1. orthorhombic HfCs2I3Cl3 [Fmm2, no. 42]: r2SCAN mh* (harmonic average over directions) 0.766 mₑ
2. trigonal Cu2SrGeO4 [P3_221, no. 154]: MACE-MPA-0+D3(BJ) (machine-learned potential) C44 39.31 GPa, Poisson's ratio (Voigt–Reuss–Hill average) 0.301, longitudinal wave speed cL in a polycrystal 4.604 km s⁻¹, polycrystalline shear wave velocity 2.458 km s⁻¹, θD from elastic constants 349.1 K
3. GaSiSbN4 [R3]: HSE06 calculated energy band gap 2.75 eV
4. AuAsTe [C2/c]: PET-OMAD-S (machine-learned potential) (remark: doubtful: it relaxed to a cell whose proportions differ from the given one's by over 8%) bulk modulus 40 GPa
5. orthorhombic AgPd3Fe [Cmcm, no. 63]: r2SCAN density of states within about 0.2 eV of the Fermi energy 0.467 states/eV per atom, spin polarization near the Fermi level -49.02 %, largest on-site spin moment 3.563 μB
6. Ru2NiCuAl2 [P4mm], at 5 GPa: PBEsol mean atomic volume 12.2 Å3/atom
7. monoclinic C6N6Te3 [P2_1/m, no. 11]: r²SCAN+D3(BJ) me* 0.59 mₑ
8. Sr3Tl [P4/mmm], on the lattice of Sr3Al: PET-OMat-S (machine-learned potential) Voigt–Reuss–Hill shear modulus 11.19 GPa, VRH-averaged elastic modulus E 27.64 GPa, C11 34.67 GPa, C12 6.68 GPa, C13 11.52 GPa, C33 27.48 GPa